Calculated properties

Co<sub>3</sub>Ni<sub>4</sub> [I4/mmm]
functional: DFT-r2SCAN
maximum atomic magnetic moment μ<sub>max</sub>: 1.99 μ_B
magnetisation μ<sub>0M</sub>: 1.30 T
absolute spin polarisation at the Fermi level: 68 %
energy of the lowest non-ferromagnetic order relative to the ferromagnetic state: 43 meV per magnetic atom

CaY<sub>2</sub>O<sub>2</sub> [I4/mmm], (103) facet
functional: r2SCAN+rVV10
surface formation energy: 0.78 J/m^2